{"compound": "SnGe2C", "space_group": "P-6m2", "system": "neutral Sn vacancy, supercell size: 32 atoms", "method": "r²SCAN", "largest shift of a host atom [Å]": 0.288}
{"compound": "Rb2CuBr3", "space_group": "Pnma", "system": "neutral Cu interstitial, 48-atom cell", "method": "r²SCAN", "largest shift of a host atom [Å]": 0.238}
{"compound": "Cd6HgS4Se3", "space_group": "R3m", "system": "neutral interstitial S, supercell size: 42 atoms", "method": "r²SCAN", "largest shift of a host atom [Å]": 1.096}
{"compound": "V2Pt3", "space_group": "I4/mmm", "system": "neutral B in an interstitial position, supercell size: 25 atoms", "method": "r²SCAN", "largest shift of a host atom [Å]": 0.220}
{"compound": "Ag10In3SnSb2", "space_group": "Pm", "system": "neutral In vacancy (next to 12 Ag), supercell size: 32 atoms", "method": "r²SCAN", "largest shift of a host atom [Å]": 2.614}
{"compound": "SrLaFeSnO6", "space_group": "Pc", "system": "neutral O vacancy (site 4 of 6), supercell size: 40 atoms", "method": "HSE", "remark": "not the ground state", "largest shift of a host atom [Å]": 0.294}
{"compound": "CaLaAuGe", "space_group": "F-43m", "system": "neutral interstitial Ge, supercell size: 32 atoms", "method": "r²SCAN", "largest shift of a host atom [Å]": 0.970}
{"compound": "CsCdVCl6", "space_group": "P312", "system": "neutral H in an interstitial position, supercell size: 27 atoms", "method": "r²SCAN", "largest shift of a host atom [Å]": 0.685}
{"compound": "PdTeSe", "space_group": "P2_1/m", "system": "neutral interstitial Se, supercell size: 48 atoms", "method": "GGA-PBEsol", "largest shift of a host atom [Å]": 2.051}
{"compound": "La3RhAl3Ge2", "space_group": "P31m", "system": "neutral N in an interstitial position, supercell size: 27 atoms", "method": "r²SCAN", "largest shift of a host atom [Å]": 0.350}
{"compound": "GaB4P4Sb", "space_group": "I-4", "system": "neutral H in an interstitial position, supercell size: 30 atoms", "method": "r²SCAN", "largest shift of a host atom [Å]": 0.462}
{"compound": "Ca6MoO8", "space_group": "Fm-3m", "system": "neutral H in an interstitial position, supercell size: 30 atoms", "method": "GGA-PBEsol", "largest shift of a host atom [Å]": 0.378}
{"compound": "RbNaAgSb", "space_group": "P2_1/m", "system": "neutral interstitial Rb, supercell size: 32 atoms", "method": "r²SCAN", "largest shift of a host atom [Å]": 3.874}
{"compound": "Po", "space_group": "R-3m", "system": "neutral Ar in an interstitial position, supercell size: 32 atoms", "method": "GGA-PBEsol", "largest shift of a host atom [Å]": 0.339}
{"compound": "CdHgZn2Te4", "space_group": "Amm2", "system": "neutral Cu interstitial, 32-atom cell", "method": "r²SCAN", "largest shift of a host atom [Å]": 0.173}
{"compound": "BaZnS2O8", "space_group": "P-3", "system": "neutral interstitial S, supercell size: 36 atoms", "method": "HSE", "largest shift of a host atom [Å]": 0.873}
{"compound": "CsKZn2As2", "space_group": "P-3m1", "system": "neutral interstitial As, supercell size: 24 atoms", "method": "r²SCAN", "largest shift of a host atom [Å]": 1.155}
{"compound": "CrCo2Zn2", "space_group": "I4/mmm", "system": "neutral H interstitial, 25-atom cell", "method": "r²SCAN", "largest shift of a host atom [Å]": 0.195}
{"compound": "SrCa3Zn", "space_group": "Cm", "system": "neutral interstitial Sr, supercell size: 30 atoms", "method": "r²SCAN", "largest shift of a host atom [Å]": 3.531}
{"compound": "MgIn7", "space_group": "Fm-3m", "system": "neutral interstitial Mg, supercell size: 32 atoms", "method": "r²SCAN", "largest shift of a host atom [Å]": 2.501}
{"compound": "InGa3NAs3", "space_group": "Pm", "system": "neutral In vacancy, supercell size: 32 atoms", "method": "r²SCAN", "largest shift of a host atom [Å]": 0.591}
{"compound": "Sr2MgAg3Al4", "space_group": "P-4m2", "system": "neutral interstitial Ag, supercell size: 30 atoms", "method": "GGA-PBEsol", "largest shift of a host atom [Å]": 2.124}
{"compound": "Zr5Ge3O", "space_group": "P6_3/mcm", "system": "neutral Zr vacancy (17-fold site), supercell size: 36 atoms", "method": "r²SCAN", "largest shift of a host atom [Å]": 0.173}
{"compound": "SrAl2As2", "space_group": "P63/mmc", "system": "neutral Sr interstitial, 40-atom cell", "method": "GGA-PBEsol", "largest shift of a host atom [Å]": 1.214}
{"compound": "LaYPd2", "space_group": "P4/mmm", "system": "neutral H interstitial, 32-atom cell", "method": "r²SCAN", "largest shift of a host atom [Å]": 0.105}
{"compound": "PbCdSTe", "space_group": "Pmm2", "system": "neutral Cd vacancy, supercell size: 32 atoms", "method": "r2SCAN+rVV10", "remark": "doubtful: a reported test of magnetic order or of stability may not show what is said of it", "largest shift of a host atom [Å]": 1.134}
{"compound": "Li9NS3", "space_group": "Pm-3m", "system": "neutral Li vacancy (8-fold site), supercell size: 52 atoms", "method": "r²SCAN", "largest shift of a host atom [Å]": 2.495}
{"compound": "LaPdBi2", "space_group": "C2/m", "system": "neutral La interstitial, 32-atom cell", "method": "GGA-PBEsol", "largest shift of a host atom [Å]": 3.837}
{"compound": "ZnMoO4", "space_group": "C2/m", "system": "neutral Kr interstitial, 24-atom cell", "method": "HSE", "largest shift of a host atom [Å]": 0.351}
{"compound": "InGa3N2As2", "space_group": "Cmm2", "system": "neutral Ga vacancy (site 1 of 2), supercell size: 32 atoms", "method": "r²SCAN", "largest shift of a host atom [Å]": 0.473}
{"compound": "MgP2", "space_group": "Pna2_1", "system": "neutral P vacancy (site 2 of 2), supercell size: 48 atoms", "method": "r²SCAN", "largest shift of a host atom [Å]": 0.535}
{"compound": "TaW4N5", "space_group": "Cm", "system": "neutral O interstitial, 30-atom cell", "method": "r²SCAN", "largest shift of a host atom [Å]": 0.552}